m-hafnium oxide, Lu substitutional on Hf paired with a Ti substitutional on Hf (Lu(Hf)–Ti(Hf)), in its lowest form at each charge | hybrid DFT (HSE06) (remark: not checked against measurements) | transition level above valence band (+1/0) 0.33 eV | pressure coefficient of the transition level's height above the valence band (+1/0) -3 meV/GPa | pressure coefficient of the transition level's depth below the conduction band (+1/0) 3 meV/GPa
Ir atom inserted into amorphous HfSiO4, mean over cells' lowest sites | HSE06 on r²SCAN geometries (remark: not checked against measurements; a learned potential made the glass) | transition level above valence band (+1/-1) 3.55 eV
beta-silicon nitride, Tc substitutional on Si (Tc(Si)), net spin 1 μB at charge -2 and 0 μB at charge -3, in a metastable form at charge -3 | DFT (r2SCAN) (remark: one charge is never the lowest (negative U); one charge would lose its carrier to a band; this method missed its lab check) | transition level above valence band (-2/-3) 4.99 eV | transition level below conduction band (-2/-3) 0.00 eV
diamond-cubic germanium (#227), substitutional P dopant paired with a substitutional Sb dopant (P(Ge)–Sb(Ge)), net spin 0 μB at charge +2 and 1 μB at charge +1 | HISS (remark: one charge is never the lowest (negative U); the pair isn't bound at some charges; this method missed its lab check) | transition level above valence band (+2/+1) 0.65 eV | transition level below conduction band (+2/+1) 0.41 eV
Si2N2O (Cmc21), Sb on Si's site, net spin 1 μB at charge 0 and 0 μB at charge -1 | HISS (remark: this method missed its lab check) | transition level above valence band (0/-1) 3.86 eV | transition level below conduction band (0/-1) 3.57 eV
tetragonal SrTiO3 (I4/mcm), Pd on Ti's site, net spin 1 μB at charge -1 and 2 μB at charge -2 | DD-r²SCAN (remark: depends on the cell's size; may include a distortion of the host itself) | transition level above valence band (-1/-2) 2.35 eV | transition level below conduction band (-1/-2) 1.40 eV
monoclinic Al7BN8 (#8), Ba substitutional on Al (Ba(Al)), an ordered alloy, on the 4b site with 4 N neighbours at a mean 1.90 Å | DD-RSH-CAM (remark: this method missed its lab check) | transition level above valence band (+3/+2) 1.31 eV | transition level below conduction band (+3/+2) 4.59 eV | transition level above valence band (+2/0) 2.02 eV | transition level below conduction band (+2/0) 3.88 eV
rutile SnO2 (P42/mnm), Ni on Sn's site, net spin 3 μB at charge -1 and 2 μB at charge -2 | DD-r²SCAN (remark: the spin is unsure) | transition level above valence band (-1/-2) 2.35 eV | transition level below conduction band (-1/-2) 1.64 eV